Relaxed structures from a DFT study of these cases:
- C on O's site with added F near the interface of amorphous SiO2 on amorphous InGaZnO4
- C on O's site near the interface of amorphous SiO2 on amorphous InGaZnO4

They can include metastable forms and reference structures, such as a clean host or a free molecule. Learned potentials proposed many of the starting structures, and made any amorphous part.

A periodic cell (CGa20In20O149Si35Zn20, charge +4), relaxed in r2SCAN:
245
Lattice="11 0 0 0 11 0 0 0 26.3236" pbc="T T T"
Si 9.365 10.09 0.142
O 4.763 10.254 0.129
O 7.67 9.94 0.239
O 6.767 1.878 0.44
O 1.601 7.458 0.533
O 9.814 0.539 0.566
Zn 8.899 2.145 0.574
O 4.685 3.724 0.601
Zn 0.485 5.784 0.55
Ga 6.318 0.14 0.732
O 2.189 2.493 0.765
In 5.41 5.784 0.859
O 2.11 10.37 0.874
O 9.576 6.033 0.969
O 6.57 7.505 1.183
O 10.063 9.024 1.195
In 8.591 7.585 1.767
Ga 0.978 8.739 1.858
Zn 3.074 3.853 1.964
O 9.153 3.267 2.141
In 1.962 0.998 2.216
O 1.154 4.75 2.203
O 6.088 10.781 2.514
O 4.355 5.414 2.683
Zn 4.691 9.348 2.654
Ga 10.775 3.634 2.848
O 2.828 8.438 2.858
O 0.13 7.515 3.129
O 6.051 2.831 3.17
O 0.801 10.216 3.245
Zn 7.916 2.509 3.34
O 0.573 2.06 3.385
O 3.567 10.935 3.373
O 3.25 2.549 3.512
O 8.205 8.493 3.608
Zn 3.769 6.97 3.749
Ga 5.604 4.505 3.751
Zn 0.944 5.926 3.83
Zn 7.519 10.268 3.753
O 7.084 5.59 3.936
In 5.115 1.187 4.014
O 8.612 0.85 4.082
Ga 2.364 9.781 4.154
O 5.204 8.23 4.322
O 10.433 4.59 4.488
In 10.694 0.599 4.587
Zn 6.921 7.396 4.745
In 10.01 8.211 4.718
O 2.491 6.183 5.058
Ga 2.618 2.184 5.199
O 6.319 10.86 5.303
O 4.859 4.574 5.447
In 8.427 4.89 5.408
O 1.762 0.566 5.506
O 7.364 3.049 5.555
O 9.961 9.993 5.737
O 2.789 9.075 5.789
O 8.691 6.929 5.86
O 4.329 1.822 6.009
Zn 5.144 9.34 6.01
In 7.998 1.093 6.171
O 10.158 1.873 6.229
Zn 10.934 3.671 6.178
O 0.271 7.315 6.208
O 1.937 3.558 6.338
Ga 3.284 4.971 6.332
Ga 2.055 7.526 6.489
Ga 5.734 3.396 6.665
O 6.254 7.966 7.033
O 9.607 4.787 7.322
In 2.141 10.522 7.313
Ga 9.972 6.715 7.414
O 6.794 4.809 7.478
O 3.212 6.457 7.556
Zn 9.973 9.887 7.644
O 6.286 1.777 7.667
Ga 4.611 1.012 7.798
O 4.109 3.915 7.837
O 4.404 10.158 7.779
O 8 10.693 7.909
Zn 5.682 6.342 7.965
Ga 7.46 8.86 8.079
Zn 10.62 1.72 8.169
O 9.185 8.194 8.327
O 1.764 8.681 8.29
O 2.788 1.312 8.373
Ga 2.5 3.153 8.386
O 0.364 10.959 8.422
O 8.799 2.288 8.462
Ga 8.08 4.006 8.554
O 0.37 6.227 8.75
O 0.694 3.272 8.868
Ga 7.426 1.213 9.122
In 2.182 6.989 9.396
Ga 10.765 4.72 9.558
O 6.747 8.959 9.825
O 4.94 0.93 9.853
O 6.891 3.187 9.899
O 8.937 5.051 9.874
C 5.263 6.38 9.948
Zn 0.844 9.591 9.921
In 4.867 9.814 9.95
Zn 5.078 3.025 10.299
O 3.171 3.235 10.296
O 4.1 6.562 10.432
In 2.9 1.115 10.741
O 2.895 10.048 10.741
O 7.684 0.55 10.826
O 6.166 6.298 10.921
O 10.3 10.298 10.867
O 1.405 8.008 11.118
In 8.355 9.534 11.143
O 0.456 4.992 11.3
Ga 8.083 5.798 11.315
O 9.696 2.546 11.406
Zn 1.933 3.774 11.622
O 8.896 7.38 11.736
Ga 10.481 0.919 11.759
O 1.18 1.732 11.835
In 7.691 2.509 11.771
O 4.794 8.595 12.115
O 5.625 2.55 12.259
In 0.292 6.87 12.438
Ga 5.173 6.82 12.536
Zn 10.363 3.904 12.628
O 7.632 4.569 12.58
In 2.67 9.034 12.73
O 3.469 1.093 12.864
O 4.492 5.284 13.181
O 7.6 9.44 13.217
O 2.311 6.775 13.32
O 9.826 0.107 13.362
O 5.892 0.2 13.446
Si 4.942 1.516 13.376
O 2.212 4.049 13.5
Ga 5.712 9.354 13.63
O 10.185 5.586 13.663
Zn 8.687 7.912 13.67
O 10.566 8.47 13.667
O 1.335 10.409 13.696
Si 3 5.409 13.942
In 1.772 1.84 14.019
Zn 7.837 0.228 14.103
O 8.047 2.187 14.088
O 10.73 2.681 14.086
In 6.179 3.908 14.105
O 6.223 7.384 14.056
Si 10.814 10.013 14.114
O 4.007 9.251 14.507
O 4.935 2.398 14.698
Si 9.387 2.613 14.993
Si 9.667 5.538 15.208
O 8.458 6.715 15.239
O 8.995 4.107 15.499
O 3.288 5.583 15.502
Si 6.783 6.658 15.473
O 6.327 5.169 15.62
O 10.333 10.126 15.666
O 1.99 2.091 15.973
Si 3.956 9.744 16.095
O 9.658 1.626 16.225
O 10.87 5.828 16.199
O 5.372 10.544 16.179
O 7.848 10.851 16.318
O 2.662 10.625 16.398
Si 9.463 0.076 16.656
O 6.388 7.559 16.724
Si 3.478 5.094 17.047
Si 2.366 1.064 17.144
O 4.305 3.727 17.07
O 4.027 8.541 17.142
Si 6.451 0.2 17.193
O 6.208 1.789 17.315
O 1.974 4.953 17.632
Si 0.47 5.554 17.694
Si 5.132 7.556 17.801
O 4.388 6.138 17.891
O 3.704 1.414 18.002
Si 4.885 2.525 17.961
O 1.148 0.931 18.18
O 9.81 10.792 18.179
O 0.509 7.025 18.349
O 10.483 4.553 18.487
O 6.47 10.529 18.649
Si 10.831 0.721 19.078
O 5.779 8.079 19.187
O 9.988 2.081 19.302
O 5.333 3.076 19.411
O 2.596 8.064 19.636
Si 10.288 3.589 19.784
Si 1.138 7.371 19.79
Si 5.883 9.587 19.846
O 4.352 9.934 20.241
O 3.116 3.995 20.41
O 0.226 0.021 20.457
O 0.646 3.489 20.638
O 1.315 5.996 20.604
O 0.17 8.396 20.568
Si 4.697 3.852 20.677
O 9.101 4.155 20.744
O 5.248 5.371 20.849
Si 3.343 8.832 20.863
Si 1.766 4.533 21.095
O 6.734 9.744 21.198
Si 0.619 9.744 21.36
O 4.103 7.694 21.749
O 2.207 9.634 21.686
O 4.971 3.023 22.032
Si 5.029 6.404 22.079
Si 8.835 3.965 22.33
O 6.508 6.918 22.448
O 7.548 3.038 22.578
O 1.932 4.628 22.694
Si 6.764 10.352 22.733
O 6.082 0.818 22.799
O 10.86 9.841 22.759
O 8.928 8.031 22.901
Si 6.114 2.409 22.993
O 10.193 3.406 23.007
O 8.569 5.395 23.132
O 8.341 10.591 23.063
O 4.366 5.559 23.326
Si 7.871 6.882 23.272
Si 9.455 9.487 23.427
O 6.093 9.375 23.816
Si 2.924 5.028 23.89
O 5.77 2.809 24.537
Si 10.607 3.396 24.577
O 2.339 6.322 24.703
O 0.768 2.306 24.85
O 2.989 3.688 24.828
O 7.58 6.939 24.885
O 9.719 9.479 25.017
O 2.838 9.072 25.091
O 3.015 0.893 25.202
O 10.941 4.879 25.194
O 9.157 3.129 25.305
Si 2.274 2.351 25.457
In 8.74 5.231 25.598
In 6.17 8.456 25.608
Si 2.762 7.543 25.678
Si 3.163 10.436 25.935
Si 5.979 3.178 26.092
O 4.322 7.245 26.128
O 6.903 4.527 26.298

A periodic cell (CGa20In20O149Si35Zn20, charge +4), relaxed in r2SCAN:
245
Lattice="11 0 0 0 11 0 0 0 26.3236" pbc="T T T"
Si 9.373 10.079 0.145
O 4.765 10.239 0.105
O 7.678 9.925 0.241
O 6.774 1.867 0.435
O 1.597 7.445 0.523
O 9.827 0.527 0.566
Zn 8.912 2.13 0.555
O 4.692 3.709 0.605
Zn 0.482 5.771 0.551
Ga 6.318 0.128 0.707
O 2.195 2.473 0.766
In 5.398 5.771 0.854
O 2.115 10.355 0.865
O 9.571 6.022 0.96
O 6.548 7.5 1.176
O 10.063 9.013 1.204
In 8.573 7.575 1.734
Ga 0.98 8.718 1.851
Zn 3.063 3.836 1.962
O 9.152 3.265 2.117
In 1.959 0.974 2.211
O 1.149 4.729 2.2
O 6.075 10.764 2.487
Zn 4.694 9.321 2.641
O 4.333 5.396 2.678
Ga 10.771 3.611 2.843
O 2.833 8.417 2.844
O 0.145 7.486 3.118
O 6.035 2.811 3.154
O 0.809 10.191 3.243
Zn 7.902 2.488 3.284
O 0.563 2.034 3.371
O 3.562 10.915 3.37
O 3.244 2.534 3.523
O 8.193 8.456 3.584
Ga 5.568 4.476 3.746
Zn 7.523 10.234 3.69
Zn 0.939 5.896 3.833
Zn 3.762 6.954 3.752
O 7.042 5.558 3.95
O 8.621 0.822 4.004
In 5.112 1.16 3.992
Ga 2.371 9.747 4.146
O 5.197 8.213 4.314
O 10.435 4.546 4.494
In 10.698 0.576 4.576
Zn 6.914 7.376 4.749
In 10.005 8.18 4.685
O 2.479 6.173 5.064
Ga 2.638 2.157 5.214
O 6.322 10.825 5.259
O 4.806 4.504 5.446
In 8.402 4.855 5.394
O 1.752 0.559 5.516
O 7.35 2.985 5.526
O 9.926 9.97 5.689
O 8.699 6.9 5.828
O 2.808 9.059 5.787
O 4.353 1.796 6.013
Zn 5.135 9.328 6.011
In 7.991 1.021 6.073
O 10.109 1.82 6.249
Zn 10.908 3.617 6.194
O 0.273 7.333 6.205
Ga 3.26 4.958 6.322
O 1.948 3.537 6.371
Ga 2.061 7.519 6.517
Ga 5.737 3.33 6.62
O 6.253 7.931 7
O 9.581 4.748 7.274
In 2.151 10.501 7.322
O 6.777 4.798 7.374
Ga 9.979 6.661 7.382
O 3.241 6.399 7.558
Zn 10.021 9.781 7.586
O 6.302 1.73 7.687
Ga 4.586 1.021 7.842
O 4.419 10.159 7.793
O 8.04 10.615 7.81
O 4.149 3.786 7.926
Zn 5.669 6.313 7.946
Ga 7.467 8.788 8.062
Zn 10.556 1.651 8.199
O 9.192 8.132 8.306
O 1.799 8.64 8.264
O 2.746 1.29 8.353
Ga 2.411 3.112 8.38
O 0.342 10.893 8.408
Ga 8.028 4.021 8.529
O 8.761 2.299 8.58
O 0.419 6.149 8.685
O 0.602 3.232 8.834
Ga 7.494 1.019 8.986
In 2.176 6.97 9.408
Ga 10.738 4.705 9.557
O 8.927 5.126 9.774
O 6.745 8.972 9.788
O 4.886 0.994 9.856
Zn 4.934 3.317 9.857
O 6.758 3.548 9.893
C 5.282 6.394 9.947
Zn 0.857 9.631 9.968
In 4.869 9.861 9.985
O 3.046 3.291 10.277
O 4.117 6.6 10.413
O 7.568 0.509 10.729
In 2.949 1.184 10.83
O 2.875 10.097 10.771
O 6.179 6.343 10.929
O 10.271 10.346 10.875
O 1.383 8.006 11.095
In 8.351 9.522 11.145
Ga 8.073 5.807 11.248
O 0.32 4.987 11.322
O 9.588 2.503 11.424
In 7.551 2.521 11.536
Zn 1.791 3.779 11.648
O 8.861 7.395 11.722
Ga 10.467 0.95 11.81
O 1.16 1.765 11.861
O 4.809 8.639 12.109
O 5.656 2.62 12.337
O 7.839 4.53 12.542
In 0.296 6.872 12.459
Ga 5.193 6.863 12.55
Zn 10.036 3.969 12.643
In 2.674 9.042 12.75
O 3.466 1.177 12.926
O 4.507 5.341 13.172
O 7.615 9.488 13.207
O 2.314 6.817 13.318
O 9.835 0.142 13.408
O 5.896 0.243 13.436
Si 4.956 1.577 13.421
O 2.227 4.098 13.492
O 10.543 8.492 13.648
Ga 5.729 9.403 13.629
O 10.195 5.643 13.72
Zn 8.67 7.919 13.662
O 1.339 10.4 13.691
Si 3.033 5.447 13.931
In 1.755 1.964 14.048
O 6.262 7.432 14.047
Zn 7.848 0.291 14.093
O 10.702 2.761 14.072
Si 10.821 10.02 14.126
O 8.048 2.235 14.218
In 6.378 3.804 14.163
O 4.034 9.274 14.515
O 4.974 2.414 14.77
Si 9.421 2.654 15.06
Si 9.684 5.593 15.258
O 8.461 6.755 15.274
O 3.285 5.617 15.501
Si 6.786 6.684 15.466
O 9.028 4.154 15.573
O 6.328 5.193 15.567
O 10.359 10.124 15.684
O 1.968 2.147 16.009
Si 3.983 9.788 16.096
O 10.887 5.899 16.239
O 5.41 10.569 16.181
O 9.747 1.641 16.259
O 7.886 10.893 16.337
O 2.695 10.685 16.373
Si 9.504 0.09 16.671
O 6.368 7.573 16.717
Si 3.485 5.123 17.042
O 4.33 3.77 17.082
Si 6.484 0.231 17.201
Si 2.384 1.102 17.151
O 4.03 8.598 17.161
O 6.238 1.821 17.327
O 1.986 4.969 17.641
Si 0.491 5.585 17.719
Si 5.125 7.591 17.804
O 4.373 6.18 17.895
O 3.728 1.45 18
Si 4.91 2.559 17.96
O 1.188 0.932 18.209
O 9.846 10.795 18.195
O 0.539 7.046 18.392
O 10.495 4.578 18.497
O 6.487 10.558 18.657
Si 10.86 0.73 19.092
O 5.788 8.106 19.187
O 10.013 2.091 19.302
O 5.362 3.101 19.414
O 2.625 8.093 19.668
Si 10.3 3.601 19.783
Si 1.173 7.39 19.828
Si 5.906 9.609 19.85
O 4.382 9.961 20.273
O 3.13 3.987 20.406
O 0.243 0.04 20.481
O 0.655 3.509 20.64
O 1.362 6.015 20.639
O 0.202 8.409 20.61
Si 4.711 3.865 20.676
O 9.107 4.16 20.743
O 5.241 5.39 20.856
Si 3.371 8.862 20.893
Si 1.788 4.535 21.098
O 6.769 9.749 21.199
Si 0.645 9.767 21.386
O 2.234 9.667 21.715
O 4.123 7.718 21.782
O 4.986 3.035 22.033
Si 5.037 6.416 22.092
Si 8.847 3.968 22.328
O 6.523 6.917 22.457
O 7.56 3.045 22.584
O 1.955 4.599 22.699
Si 6.783 10.355 22.732
O 6.098 0.821 22.791
O 10.878 9.86 22.783
O 8.945 8.035 22.901
Si 6.125 2.412 22.989
O 10.206 3.405 23
O 8.587 5.397 23.137
O 8.356 10.594 23.084
O 4.377 5.564 23.339
Si 7.888 6.886 23.274
Si 9.471 9.489 23.435
O 6.101 9.38 23.812
Si 2.936 5.018 23.893
O 5.775 2.801 24.536
Si 10.616 3.388 24.569
O 2.333 6.312 24.693
O 0.776 2.299 24.847
O 3 3.683 24.841
O 7.594 6.942 24.888
O 9.732 9.461 25.026
O 2.833 9.06 25.079
O 3.018 0.883 25.194
O 10.945 4.868 25.195
O 9.162 3.116 25.29
Si 2.281 2.342 25.455
In 8.742 5.217 25.587
In 6.16 8.443 25.593
Si 2.756 7.532 25.666
Si 3.163 10.424 25.921
Si 5.984 3.169 26.09
O 4.315 7.232 26.117
O 6.904 4.522 26.294

A periodic cell (CGa20In20O149Si35Zn20, charge +4), relaxed in r2SCAN:
245
Lattice="11 0 0 0 11 0 0 0 26.3236" pbc="T T T"
Si 9.338 10.122 0.142
O 4.758 10.281 0.052
O 7.67 10.082 0.218
Zn 0.486 5.721 0.417
O 6.696 1.892 0.52
O 1.599 7.418 0.537
O 9.905 0.583 0.627
Zn 8.759 2.176 0.635
O 2.021 2.41 0.708
O 4.58 3.699 0.659
Ga 6.226 0.151 0.797
O 9.566 5.977 0.847
O 2.005 10.31 0.757
In 5.387 5.78 0.899
O 6.63 7.572 1.231
O 10.044 9.059 1.159
In 0.864 0.826 1.561
In 8.806 7.489 1.873
Ga 1 8.68 1.888
Zn 2.907 3.704 1.976
O 1.053 4.746 2.089
O 9.066 3.282 2.173
O 6.193 10.652 2.56
O 4.44 5.537 2.725
Zn 5.989 8.688 2.688
Ga 10.716 3.645 2.853
O 2.649 8.553 2.863
O 10.88 7.477 3.026
O 0.516 2.021 3.216
O 5.897 2.805 3.235
O 0.692 10.248 3.16
Zn 7.817 2.632 3.447
O 3.381 0.543 3.532
Zn 3.732 7.168 3.601
O 8.109 8.45 3.587
Zn 0.842 5.946 3.703
Ga 5.588 4.532 3.825
Zn 7.791 10.299 3.901
O 2.905 3.457 3.959
O 7.113 5.571 3.986
Ga 2.424 10.008 4.006
In 5.349 0.971 4.091
O 8.635 0.973 4.085
O 5.268 8.14 4.363
O 10.469 4.57 4.489
In 10.702 0.646 4.623
Ga 2.738 1.847 4.817
O 2.413 6.277 4.818
In 10.011 8.223 4.769
Zn 6.929 7.306 5.048
Ga 3.039 4.658 5.442
In 8.475 4.873 5.445
O 6.471 10.72 5.351
O 1.655 0.523 5.506
O 7.372 3.058 5.514
O 4.88 4.686 5.564
O 2.858 9.127 5.652
O 9.803 10.034 5.686
O 4.334 1.765 5.88
O 8.74 6.928 5.861
Zn 5.099 9.344 6.056
O 10.2 1.904 6.239
O 0.325 7.343 6.177
In 8.082 1.128 6.268
Zn 0.004 3.688 6.265
Ga 2.157 7.524 6.396
O 1.942 3.654 6.522
Ga 5.768 3.395 6.695
O 6.221 7.908 6.999
O 9.611 4.784 7.282
In 2.167 10.498 7.3
O 3.266 6.363 7.404
Ga 10.065 6.69 7.438
O 6.766 4.832 7.5
O 6.352 1.671 7.551
Zn 5.275 6.229 7.629
Zn 9.927 9.861 7.643
O 4.388 10.242 7.743
Ga 4.561 1.163 7.796
O 8.01 10.606 7.933
O 4.392 3.364 8.058
Ga 7.438 8.762 8.098
Zn 10.646 1.684 8.223
O 1.838 8.63 8.176
O 2.688 1.321 8.345
Ga 2.493 3.215 8.29
O 9.191 8.136 8.301
O 8.778 2.238 8.371
O 0.347 10.882 8.381
Ga 8.081 4.001 8.563
O 0.439 6.158 8.704
O 0.675 3.229 8.929
Ga 7.396 1.163 9.094
In 2.3 6.94 9.269
Ga 10.813 4.711 9.611
O 4.507 6.714 9.697
O 4.94 0.954 9.796
O 6.921 3.101 9.848
O 6.704 8.921 9.808
O 8.995 4.997 9.858
Zn 0.877 9.511 9.922
In 4.842 9.824 9.903
Zn 5.054 3.161 10.004
O 3.119 3.365 10.27
O 6.43 5.991 10.345
In 2.904 1.235 10.582
O 2.812 10.163 10.643
C 5.297 6.446 10.678
O 7.675 0.478 10.788
O 10.332 10.253 10.868
O 1.529 7.896 10.98
In 8.354 9.482 11.109
Ga 8.086 5.79 11.272
O 9.698 2.487 11.371
O 0.425 4.987 11.372
Zn 1.812 3.692 11.623
Ga 10.508 0.892 11.725
In 7.682 2.433 11.703
O 8.816 7.405 11.658
O 1.227 1.678 11.829
O 4.724 8.776 12.104
O 5.676 2.484 12.255
In 0.686 6.849 12.516
Zn 10.105 4.007 12.597
O 7.918 4.482 12.563
Ga 4.729 6.824 12.584
O 3.536 0.934 12.842
In 2.929 9.789 12.765
O 2.79 6.505 13.122
O 4.747 5.037 13.287
O 7.685 9.382 13.251
O 9.844 0.112 13.355
Si 5.005 1.462 13.367
O 5.961 0.148 13.492
O 2.331 3.867 13.479
Zn 8.871 7.866 13.562
O 10.753 8.501 13.595
Ga 5.804 9.272 13.611
O 10.327 5.724 13.692
O 1.335 10.6 13.839
Si 3.246 5.111 13.948
In 1.734 1.855 14.048
O 10.727 2.748 14.013
O 6.052 7.361 14.024
Zn 7.88 0.202 14.092
O 8.062 2.182 14.143
In 6.339 3.794 14.146
Si 10.832 10.037 14.12
O 4.054 9.333 14.552
O 4.944 2.345 14.689
Si 9.434 2.637 14.977
O 8.435 6.739 15.134
Si 9.69 5.604 15.188
Si 6.75 6.657 15.388
O 9.053 4.147 15.459
O 3.276 5.464 15.502
O 6.397 5.146 15.607
O 10.292 10.086 15.655
O 2.029 2.126 16.001
Si 3.989 9.798 16.137
O 9.759 1.633 16.192
O 10.832 5.905 16.247
O 5.383 10.61 16.262
O 7.873 10.914 16.353
O 2.673 10.65 16.45
Si 9.492 0.097 16.647
O 6.388 7.548 16.671
Si 3.471 5.085 17.073
Si 6.49 0.249 17.235
Si 2.393 1.1 17.174
O 4.317 3.735 17.154
O 4.047 8.57 17.156
O 6.25 1.838 17.386
O 1.958 4.988 17.658
Si 0.454 5.592 17.715
Si 5.157 7.564 17.765
O 4.379 6.164 17.875
O 3.732 1.416 18.047
Si 4.906 2.529 18.024
O 1.177 1.008 18.223
O 9.862 10.821 18.169
O 0.498 7.057 18.381
O 10.463 4.593 18.514
O 6.524 10.561 18.687
Si 10.846 0.766 19.083
O 5.814 8.085 19.156
O 9.972 2.109 19.314
O 5.328 3.05 19.497
O 2.599 8.087 19.648
Si 10.244 3.621 19.794
Si 1.139 7.404 19.809
Si 5.91 9.583 19.829
O 4.381 9.932 20.242
O 3.069 3.994 20.406
O 0.228 0.067 20.471
O 1.316 6.038 20.64
O 0.176 8.436 20.584
O 0.581 3.542 20.685
Si 4.641 3.841 20.717
O 9.026 4.171 20.741
O 5.203 5.357 20.886
Si 3.353 8.854 20.865
Si 1.736 4.561 21.101
O 6.748 9.729 21.197
Si 0.635 9.786 21.358
O 2.224 9.676 21.684
O 4.09 7.707 21.769
O 4.852 3.027 22.102
Si 5.008 6.414 22.093
Si 8.749 3.981 22.319
O 6.498 6.925 22.435
O 7.425 3.12 22.606
O 1.924 4.637 22.702
Si 6.769 10.373 22.705
O 6.061 0.829 22.78
O 10.87 9.865 22.761
Si 6.026 2.413 23.022
O 10.073 3.341 22.989
O 8.914 8.063 22.966
O 8.346 10.64 23.022
O 8.545 5.417 23.16
Si 7.838 6.917 23.291
O 4.36 5.577 23.36
Si 9.454 9.544 23.41
O 6.13 9.383 23.797
Si 2.92 5.012 23.895
Si 10.542 3.333 24.536
O 5.698 2.75 24.592
O 0.721 2.247 24.773
O 2.962 3.653 24.815
O 2.341 6.274 24.761
O 7.508 6.945 24.902
O 9.728 9.621 25.002
O 10.889 4.824 25.102
O 2.879 9.027 25.068
O 2.975 0.868 25.156
O 9.121 3.059 25.33
Si 2.226 2.32 25.4
In 8.663 5.181 25.529
In 6.139 8.499 25.596
Si 2.775 7.52 25.7
Si 3.149 10.417 25.902
Si 5.871 3.16 26.141
O 4.348 7.244 26.152
O 6.814 4.514 26.303

A periodic cell (CGa20In20O149Si35Zn20, charge +4), relaxed in r2SCAN:
245
Lattice="11 0 0 0 11 0 0 0 26.3236" pbc="T T T"
O 4.772 10.238 0.133
Si 9.362 10.082 0.156
O 7.671 9.938 0.278
O 6.776 1.865 0.414
O 9.831 0.534 0.55
O 1.63 7.442 0.513
Zn 8.889 2.133 0.587
O 4.701 3.702 0.588
Zn 0.494 5.783 0.572
Ga 6.319 0.138 0.744
O 2.201 2.468 0.761
O 2.097 10.342 0.814
In 5.444 5.766 0.853
O 9.58 6.007 0.996
O 6.614 7.479 1.173
O 10.082 9.015 1.187
In 8.621 7.588 1.792
Ga 1.008 8.735 1.837
Zn 3.083 3.849 1.951
In 1.889 0.955 2.164
O 9.174 3.185 2.199
O 1.163 4.726 2.198
O 6.089 10.811 2.528
Zn 4.672 9.398 2.644
O 4.372 5.422 2.66
O 2.843 8.472 2.833
Ga 10.809 3.597 2.854
O 0.155 7.488 3.083
O 6.114 2.845 3.208
O 0.809 10.248 3.179
O 3.528 10.994 3.316
Zn 7.959 2.433 3.436
O 0.627 2.055 3.455
O 3.312 2.651 3.533
O 8.255 8.551 3.619
Ga 5.606 4.517 3.742
Zn 3.803 7.007 3.711
Zn 0.959 5.91 3.846
Zn 7.461 10.281 3.836
O 7.082 5.623 3.87
In 5.078 1.229 3.989
Ga 2.346 9.822 4.138
O 8.642 0.79 4.243
O 5.238 8.261 4.289
O 10.476 4.537 4.493
In 10.729 0.593 4.682
Zn 6.943 7.428 4.729
In 10.063 8.167 4.704
O 2.541 6.197 4.997
Ga 2.613 2.238 5.166
In 8.499 4.934 5.254
O 6.231 10.93 5.31
O 1.829 0.612 5.508
O 4.891 4.651 5.472
O 7.416 3.132 5.601
O 2.811 9.076 5.731
O 8.67 6.95 5.809
O 10.625 9.811 5.753
O 4.346 1.939 5.997
Zn 5.125 9.356 6.001
O 0.296 7.021 6.094
Zn 10.881 3.619 6.242
In 7.949 1.148 6.323
O 1.92 3.602 6.35
Ga 3.267 5.017 6.288
O 10.13 1.837 6.354
Ga 2.022 7.553 6.445
Ga 5.769 3.427 6.612
O 6.234 8.01 7.055
O 9.49 4.766 7.249
In 2.118 10.51 7.303
Ga 10.032 6.624 7.408
O 3.303 6.51 7.491
Zn 10.075 9.768 7.588
O 8.225 10.5 7.574
Ga 4.622 1.012 7.713
O 6.27 1.861 7.676
O 6.578 4.796 7.72
O 4.353 10.173 7.734
Zn 5.455 6.433 7.818
O 4.017 3.952 7.897
Ga 7.558 8.826 8.036
O 1.654 8.598 8.102
O 2.82 1.361 8.334
Zn 10.397 1.611 8.335
Ga 2.353 3.15 8.306
O 9.261 8.063 8.314
O 0.371 10.95 8.431
Ga 8.097 4.075 8.536
O 8.588 2.274 8.628
O 0.507 6.071 8.684
O 0.586 3.174 8.888
In 2.206 7.076 9.371
Ga 6.993 1.574 9.516
Zn 4.941 3.763 9.623
O 5.102 0.943 9.724
Ga 10.873 4.68 9.679
O 6.911 9.259 9.747
O 9.055 5.023 9.847
O 4.491 6.659 9.89
In 4.905 9.839 9.941
O 6.645 6.574 10.047
Zn 0.823 9.762 9.983
O 6.7 3.388 10.124
O 3.141 3.351 10.271
O 2.767 10.199 10.411
In 3.006 1.248 10.597
C 5.518 6.54 10.652
O 10.295 10.609 10.87
O 7.589 0.847 11.123
Ga 8.24 6.093 11.068
O 1.468 8.123 11.067
In 8.368 9.851 11.146
O 0.591 5.062 11.351
O 9.634 2.768 11.616
Zn 2.04 3.787 11.744
O 9.175 7.529 11.659
Ga 10.49 1.151 11.908
O 4.786 8.898 11.879
O 1.301 1.819 11.983
In 7.579 2.869 12.11
O 3.779 0.569 12.425
O 7.361 5.112 12.374
In 0.331 7.006 12.417
Ga 5.739 6.041 12.601
In 2.815 9.429 12.554
Zn 10.594 3.983 12.786
O 5.643 2.602 12.921
O 7.607 9.401 13.128
O 4.324 5.102 13.254
O 9.838 0.128 13.404
Si 4.868 1.238 13.393
O 2.216 6.831 13.392
Ga 5.712 9.226 13.464
Zn 8.761 7.94 13.605
O 2.051 4.105 13.653
O 10.2 5.665 13.666
O 10.625 8.543 13.739
O 5.933 0.109 13.815
O 1.375 10.545 13.756
Si 2.865 5.497 13.964
O 6.169 7.291 13.982
Zn 7.877 0.236 14.062
In 1.772 1.833 14.223
O 8.118 2.18 14.165
O 10.762 2.646 14.192
Si 10.861 10.083 14.172
O 4.02 9.252 14.445
O 3.971 1.89 14.616
In 5.061 3.653 14.802
Si 9.4 2.625 15.083
Si 9.682 5.579 15.203
O 8.439 6.717 15.194
O 6.444 4.982 15.274
Si 6.777 6.52 15.352
O 3.344 5.534 15.526
O 9.082 4.142 15.559
O 10.39 10.211 15.727
Si 3.944 9.633 16.051
O 1.696 1.972 16.225
O 10.874 5.9 16.212
O 9.609 1.665 16.355
O 5.363 10.351 16.352
O 2.7 10.559 16.449
O 7.852 10.826 16.361
Si 9.456 0.097 16.715
O 6.33 7.293 16.67
O 4.303 3.681 16.932
O 3.946 8.319 16.982
Si 3.42 5.09 17.095
Si 6.452 0.148 17.203
O 6.093 1.751 17.168
Si 2.292 0.924 17.27
O 1.93 4.902 17.637
Si 0.428 5.555 17.702
Si 5.099 7.472 17.74
Si 4.841 2.468 17.953
O 4.37 6.037 17.981
O 3.634 1.43 18.066
O 9.768 10.754 18.239
O 1.213 0.625 18.419
O 0.522 7.005 18.383
O 10.452 4.544 18.487
O 6.511 10.653 18.73
O 5.771 8.142 19.048
Si 10.796 0.622 19.18
O 10.044 2.047 19.294
O 5.335 3.134 19.32
O 2.612 8.072 19.623
Si 10.301 3.558 19.777
Si 1.169 7.357 19.812
Si 5.893 9.601 19.817
O 4.362 9.943 20.216
O 3.141 3.955 20.403
O 0.667 3.487 20.618
O 1.392 5.985 20.614
O 0.198 8.358 20.61
O 0.046 10.975 20.62
Si 4.726 3.853 20.65
O 9.114 4.105 20.746
O 5.255 5.376 20.82
Si 3.357 8.845 20.848
Si 1.795 4.508 21.095
O 6.728 9.668 21.187
Si 0.615 9.7 21.429
O 4.125 7.701 21.725
O 2.223 9.658 21.664
O 5.048 2.986 21.964
Si 5.035 6.4 22.063
Si 8.863 3.929 22.337
O 6.516 6.893 22.44
O 7.596 2.979 22.592
O 1.95 4.58 22.693
Si 6.808 10.308 22.708
O 6.12 0.774 22.769
O 8.942 7.982 22.892
O 10.935 9.711 22.871
Si 6.15 2.365 22.973
O 10.226 3.395 23.017
O 8.398 10.546 22.984
O 8.57 5.358 23.121
O 4.372 5.531 23.288
Si 7.877 6.845 23.268
Si 9.469 9.43 23.438
O 6.162 9.352 23.823
Si 2.94 5.005 23.883
O 5.768 2.776 24.506
Si 10.63 3.389 24.59
O 2.366 6.308 24.679
O 0.79 2.295 24.85
O 3.013 3.671 24.828
O 7.59 6.906 24.878
O 9.649 9.439 25.033
O 2.882 9.047 25.059
O 3.042 0.879 25.184
O 10.962 4.875 25.203
O 9.184 3.12 25.323
Si 2.296 2.332 25.451
In 8.759 5.224 25.611
In 6.207 8.443 25.621
Si 2.794 7.523 25.661
Si 3.18 10.414 25.909
Si 5.984 3.159 26.063
O 4.354 7.221 26.111
O 6.91 4.506 26.256
